First-principles data

Crystal; Symmetry; Method; Result
TiSi3; Imma; PET-MAD, harmonic, on a structure that the potential relaxed and DFT didn't; "lowest optical phonon at Γ (negative if imaginary) by a learned potential 12 cm⁻¹; highest phonon at Γ without the LO shift by a learned potential 564 cm⁻¹; lowest phonon among the waves that double the cell (negative if imaginary) by a learned potential 5 cm⁻¹; most imaginary phonon (negative, or 0 if there is none) by a learned potential 0 cm⁻¹; top of the phonon spectrum by a learned potential 564 cm⁻¹; mean phonon frequency by a learned potential 294 cm⁻¹"
Ti4Te5; P-1; PET-OMat, harmonic, on a structure that the potential relaxed and DFT didn't; "lowest optical phonon at Γ (negative if imaginary) by a learned potential 45 cm⁻¹; highest phonon at Γ without the LO shift by a learned potential 250 cm⁻¹; lowest phonon among the waves that double the cell (negative if imaginary) by a learned potential -15 cm⁻¹; most imaginary phonon (negative, or 0 if there is none) by a learned potential -15 cm⁻¹; top of the phonon spectrum by a learned potential 253 cm⁻¹"
barium calcium manganese selenide Ba2CaMnSe4; P21/m; PET-OMat, harmonic, on a structure that the potential relaxed and DFT didn't; "lowest optical phonon at Γ (negative if imaginary) by a learned potential 44 cm⁻¹; highest phonon at Γ without the LO shift by a learned potential 234 cm⁻¹; lowest phonon among the waves that double the cell (negative if imaginary) by a learned potential 26 cm⁻¹; most imaginary phonon (negative, or 0 if there is none) by a learned potential 0 cm⁻¹; top of the phonon spectrum by a learned potential 240 cm⁻¹; mean phonon frequency by a learned potential 118 cm⁻¹"
ZrAg4As3; Pm; PET-MAD, harmonic, on a structure that the potential relaxed and DFT didn't; "lowest optical phonon at Γ (negative if imaginary) by a learned potential -13 cm⁻¹; highest phonon at Γ without the LO shift by a learned potential 255 cm⁻¹; lowest phonon among the waves that double the cell (negative if imaginary) by a learned potential -13 cm⁻¹; most imaginary phonon (negative, or 0 if there is none) by a learned potential -13 cm⁻¹; top of the phonon spectrum by a learned potential 255 cm⁻¹"
calcium gallium silicide CaGa5Si3; P21/m; PET-MAD, harmonic, on a structure that the potential relaxed and DFT didn't; "lowest optical phonon at Γ (negative if imaginary) by a learned potential 20 cm⁻¹; highest phonon at Γ without the LO shift by a learned potential 526 cm⁻¹; lowest phonon among the waves that double the cell (negative if imaginary) by a learned potential 11 cm⁻¹; most imaginary phonon (negative, or 0 if there is none) by a learned potential 0 cm⁻¹; top of the phonon spectrum by a learned potential 526 cm⁻¹; mean phonon frequency by a learned potential 200 cm⁻¹"
yttrium scandium zirconium oxide YScZrO5; P31m; PET-MAD, harmonic, on a structure that the potential relaxed and DFT didn't; "lowest optical phonon at Γ (negative if imaginary) by a learned potential 112 cm⁻¹; highest phonon at Γ without the LO shift by a learned potential 710 cm⁻¹; lowest phonon among the waves that double the cell (negative if imaginary) by a learned potential 64 cm⁻¹; most imaginary phonon (negative, or 0 if there is none) by a learned potential 0 cm⁻¹; top of the phonon spectrum by a learned potential 729 cm⁻¹; mean phonon frequency by a learned potential 353 cm⁻¹"
TiSi2N4; Pnma; PET-MAD, harmonic, on a structure that the potential relaxed and DFT didn't; "lowest optical phonon at Γ (negative if imaginary) by a learned potential 87 cm⁻¹; highest phonon at Γ without the LO shift by a learned potential 1084 cm⁻¹; lowest phonon among the waves that double the cell (negative if imaginary) by a learned potential 54 cm⁻¹; most imaginary phonon (negative, or 0 if there is none) by a learned potential 0 cm⁻¹; top of the phonon spectrum by a learned potential 1084 cm⁻¹; mean phonon frequency by a learned potential 537 cm⁻¹"
BiMg2Se3F; P21/c; PET-MAD, harmonic, on a structure that the potential relaxed and DFT didn't; "lowest optical phonon at Γ (negative if imaginary) by a learned potential 17 cm⁻¹; highest phonon at Γ without the LO shift by a learned potential 386 cm⁻¹; lowest phonon among the waves that double the cell (negative if imaginary) by a learned potential 11 cm⁻¹; most imaginary phonon (negative, or 0 if there is none) by a learned potential 0 cm⁻¹; top of the phonon spectrum by a learned potential 396 cm⁻¹; mean phonon frequency by a learned potential 162 cm⁻¹"